Calculated properties

m-HfO2, Nb-Y pair (Nb_Hf–Y_Hf), charge +1, spin 1/2, about C1 symmetry, nucleus: Nb with 7 O at 1.88 to 2.24 Å, part of the defect, 3.71 Å from the atom with the most spin; DD-PBE0 on HSE06 geometries; net spin on the atom (in its Voronoi cell): -0.002 electrons
4H-SiC (P63mc), Mg on Si's site next to N on C's site, 4H polytype, charge +1, spin 1, on the hexagonal site of C and the quasi-cubic site of Si, about Cs symmetry, nucleus: Si with 4 C at 1.85 to 1.88 Å, 1.85 Å from the atom with the most spin, mean of 2 alike, the lower in isotropic coupling's size of 2 such; PBEsol on HSE06 geometries; net spin on the atom (in its Voronoi cell): 0.009 electrons
ZrSiO4 (I41/amd), F on O's site next to a vacancy of O, charge 0, spin 1/2, about Cs symmetry, nucleus: Zr with 7 O at 2.10 to 2.29 Å, 3.01 Å from the atom with the most spin; DD-PBE0 on HSE06 geometries (remark: this charge is never the stable one); net spin on the atom (in its Voronoi cell): 0.080 electrons
diamond cubic Si (Fd-3m), Ga-S pair (Ga_Si–S_Si), charge 0, spin 1/2, about C3v symmetry, nucleus: Si with 4 Si at 2.35 to 2.37 Å, 3.78 Å from the atom with the most spin, mean of 6 alike; r²SCAN on HSE06 geometries (remark: probably depends on the cell's size); net spin on the atom (in its Voronoi cell): 0.013 electrons
wurtzite ZnO (P6_3mc), Ag-Li pair (Ag_Zn–Li_Zn), charge 0, spin 1, about Cs symmetry, nucleus: Ag with 4 O at 2.10 to 2.12 Å, part of the defect and with the most spin; r²SCAN on HSE06 geometries; net spin on the atom (in its Voronoi cell): 0.534 electrons
zinc-blende SiGe (F-43m), interstitial Co, an ordered alloy, charge 0, spin 3/2, about Td symmetry, nucleus: Ge with 4 Si at 2.40 Å, 4.81 Å from the atom with the most spin, mean of 4 alike; PBEsol on HSE06 geometries (remark: not a gapped ground state in this method); net spin on the atom (in its Voronoi cell): 0.002 electrons
C-type Y2O3, F-Zr pair (F_O–Zr_Y), charge +1, spin 1/2, on the Y site with 6 O at a mean 2.28 Å, about C1 symmetry, nucleus: Y with 6 O at 2.24 to 2.33 Å, 3.62 Å from the atom with the most spin; r²SCAN on HSE06 geometries; net spin on the atom (in its Voronoi cell): 0.065 electrons
HfSiO4 (I4_1/amd), Ti atom occupying a Hf lattice site, charge -1, spin 1/2, about D2d symmetry, nucleus: Si with 4 O at 1.61 to 1.63 Å, 2.97 Å from the atom with the most spin, mean of 2 alike; DD-PBE0 on HSE06 geometries; net spin on the atom (in its Voronoi cell): 0.000 electrons
zinc-blende InP (F-43m), P on In's site, charge +1, spin 1/2, about C3v symmetry, nucleus: P with 3 In at 2.56 to 2.57 Å and 1 P at 2.61 Å, with the most spin; HSE06 (remark: its structure isn't quite that of the measured centre); net spin on the atom (in its Voronoi cell): 0.366 electrons; net s spin on the atom (in its PAW sphere): 0.038 electrons; net p spin on the atom (in its PAW sphere): 0.176 electrons; net d spin on the atom (in its PAW sphere): 0.002 electrons
rock-salt MgO, N-vacancy pair (N_O–V_O), charge +2, spin 1/2, about C2 symmetry, nucleus: Mg with 5 O at 2.08 to 2.13 Å and 1 N at 2.22 Å, 2.22 Å from the atom with the most spin, mean of 2 alike; r²SCAN on HSE06 geometries; net spin on the atom (in its Voronoi cell): -0.004 electrons
cubic GaAs, As-vacancy pair (As_Ga–V_Ga), charge -2, spin 1/2, about Cs symmetry, nucleus: Ga with 4 As at 2.45 to 2.46 Å, 6.11 Å from the atom with the most spin, mean of 2 alike; HSE06; net spin on the atom (in its Voronoi cell): 0.008 electrons; net s spin on the atom (in its PAW sphere): 0.003 electrons; net p spin on the atom (in its PAW sphere): 0.004 electrons
diamond-cubic Ge, vanadium interstitial defect, at the measured lattice, charge +1, spin 2, about Td symmetry, nucleus: Ge with 4 Ge at 2.43 to 2.45 Å, 5.01 Å from the atom with the most spin, mean of 4 alike; HSE06 (remark: a mean over unlike nuclei or directions); net spin on the atom (in its Voronoi cell): 0.005 electrons; net s spin on the atom (in its PAW sphere): 0.004 electrons; net p spin on the atom (in its PAW sphere): -0.003 electrons; net d spin on the atom (in its PAW sphere): 0.001 electrons
wurtzite AlN, Ga-Zr pair (Ga_Al–Zr_Al), charge 0, spin 1/2, about Cs symmetry, nucleus: Zr with 5 N at 2.06 to 2.72 Å, part of the defect and with the most spin; HSE06; net spin on the atom (in its Voronoi cell): 0.602 electrons; net s spin on the atom (in its PAW sphere): 0.039 electrons; net p spin on the atom (in its PAW sphere): -0.002 electrons; net d spin on the atom (in its PAW sphere): 0.420 electrons; net f spin on the atom (in its PAW sphere): 0.001 electrons
alpha-GaN, B-Fe pair (B_Ga–Fe_Ga), charge -1, spin 2, about C1 symmetry, nucleus: Fe with 4 N at 2.04 to 2.08 Å, part of the defect and with the most spin; HSE06; net spin on the atom (in its Voronoi cell): 3.647 electrons; net s spin on the atom (in its PAW sphere): 0.022 electrons; net p spin on the atom (in its PAW sphere): 0.063 electrons; net d spin on the atom (in its PAW sphere): 3.453 electrons
ordered Hf0.5Zr0.5O2 (Pc), La-H pair (La_Zr–H_i), polar orthorhombic phase, Hf and Zr in alternate (001) planes, charge +1, spin 1/2, about C1 symmetry, nucleus: Hf with 7 O at 2.01 to 2.28 Å, 4.01 Å from the atom with the most spin; DD-PBE0 on HSE06 geometries (remark: a lower, rearranged state exists); net spin on the atom (in its Voronoi cell): 0.007 electrons
alpha-quartz SiO2, Hg atom occupying a Si lattice site, charge +1, spin 3/2, about C1 symmetry, nucleus: Si with 4 O at 1.59 to 1.67 Å, 1.67 Å from the atom with the most spin; r²SCAN on HSE06 geometries (remark: a lower, rearranged state exists; the ground state is unsure); net spin on the atom (in its Voronoi cell): -0.008 electrons